{"compound": "Ca2 Ni4 Sb3 Sn1", "space_group": "No. 115", "method": "r2SCAN", "electrons per atom (filled shells, Ni 3d)": 9.0, "band centre from the Fermi level (filled shells, Ni 3d) [eV]": -1.87, "electrons per atom (filled shells, Sn 5s)": 1.5, "band centre from the Fermi level (filled shells, Sn 5s) [eV]": -7.73, "electrons per atom (filled shells, Sn 5p)": 3.1, "band centre from the Fermi level (filled shells, Sn 5p) [eV]": -3.48}
{"compound": "Ca1 In1 Mg1", "space_group": "No. 189", "method": "r2SCAN", "absorption of a small sphere in water (400 to 700 nm) [μm²/μm³]": 18, "absorption of a small sphere in water (700 to 1350 nm) [μm²/μm³]": 3.2}
{"compound": "HfAsS", "space_group": "Immm", "method": "r2SCAN", "nearest neighbours (As–As) [Å]": 2.40, "nearest neighbours (Hf–S) [Å]": 2.58}
{"compound": "C6H4N2O5", "space_group": "No. 19", "method": "HSE06", "theoretical band gap [eV]": 3.13}
{"compound": "Cd1 Ge1 S4 Tl2", "space_group": "No. 121", "method": "r2SCAN+rVV10", "hole mass (in the ab plane) [m_e]": 0.51, "hole mass (along c) [m_e]": 4.0}
{"compound": "Nb2 Pt1 S2 Se4", "space_group": "No. 12", "method": "r2SCAN+rVV10", "mean interband ε2 from 800 to 2500 nm": 6.5}
{"compound": "Hf1 Mg1 N1 Zr2", "space_group": "No. 123", "method": "r2SCAN", "field gradient Vzz (Mg) [×10²¹ V/m²]": -0.16, "field gradient's asymmetry (Mg)": 0.00, "quadrupole coupling size (Mg) [MHz]": 0.767, "highest NQR line (Mg) [MHz]": 0.230, "field gradient Vzz (Hf) [×10²¹ V/m²]": -42.2, "field gradient's asymmetry (Hf)": 0.00}
{"compound": "Al5 Cu5 Sr2", "space_group": "No. 47", "method": "r2SCAN", "states at the Fermi level per eV per atom of its element (Sr 4d)": 0.54, "states at the Fermi level per eV per atom of its element (Cu 3d)": 0.11, "states at the Fermi level per eV per atom of its element (Al 3p)": 0.43}
{"compound": "Ca5InSi2", "space_group": "I4/mcm", "method": "r2SCAN", "remark": "metallic, and in good metals electrons carry most of the heat", "bulk over shear modulus": 1.46, "longitudinal sound speed [km/s]": 5.24, "transverse sound speed [km/s]": 3.14, "mean sound speed [km/s]": 3.47, "Debye temperature [K]": 337, "minimum lattice thermal conductivity [W/(m K)]": 0.68}
{"compound": "Cs1 O7 P2 Ru1", "space_group": "No. 5", "method": "r2SCAN", "nearest neighbours (P–O) [Å]": 1.51, "nearest neighbours (Ru–O) [Å]": 2.02, "nearest neighbours (Cs–O) [Å]": 3.11}
{"compound": "Rb4HgF7", "space_group": "C2/m", "method": "r2SCAN", "formation energy [eV/atom]": -2.40}
{"compound": "K1 S2 Tb1", "space_group": "No. 166", "method": "r2SCAN+rVV10", "electrons per atom (filled shells, K 3p)": 6.0, "band centre from the valence band top (filled shells, K 3p) [eV]": -12.71, "electrons per atom (filled shells, Tb 5d)": 1.8, "electrons per atom (filled shells, S 3p)": 4.9, "band centre from the valence band top (filled shells, S 3p) [eV]": -1.44}